crystal, method, VBO (La2TiO5 relative to CaIn2P2) [eV], CBO (La2TiO5 relative to CaIn2P2) [eV]
orthorhombic La2TiO5(001) on a hexagonal CaIn2P2(0001) substrate, r2SCAN+rVV10 with HSE06 band edges, -2.76, 1.20